[RPBE//r2SCAN+rVV10] clean InP (110), reaction Te (adatom) + P (top layer) → Te (top layer) + P (adatom) (incorporation of an adatom), 1.47 nm² simulation cell (remark: not checked against measurements): energy change on incorporation (negative if favorable) = 0.16 eV
[rev-vdW-DF2//r2SCAN+rVV10] clean Si(001)-2×1, with its top layer of As, reaction Ga (adatom) + As (top layer) → Ga (top layer) + As (adatom) (incorporation of an adatom), 2.36 nm² cell (remark: not checked against measurements): energy change on incorporation (negative if favorable) = 0.35 eV
[r2SCAN+rVV10] clean GaSb (110), reaction Si (adatom) + Ga (top layer) → Si (top layer) + Ga (adatom) (incorporation of an adatom), 1.58 nm² simulation cell (remark: not checked against measurements): energy change on incorporation (negative if favorable) = -0.68 eV